Calculated properties

Formula	Space group	Functional	Shear modulus [GPa]	Young's modulus [GPa]	Poisson ratio	Density [g/cm³]	Hydrostatic bulk modulus [GPa]	Universal anisotropy index
Ca$_2$In$_3$Bi$_3$	Pmmm	r2SCAN+rVV10	11.8	32.4	0.38	7.74	43.7	0.86
La3MgZn	Cmcm	r2SCAN	22.4	55.1	0.23	5.47	33.6	0.80
Cs2LiAsO4	Cmc21	r2SCAN	13.2	35.1	0.33	4.55	32.9	1.5
Rh$_7$Pt$_3$	C2/m	r2SCAN	139	358	0.29	15.3	281	0.23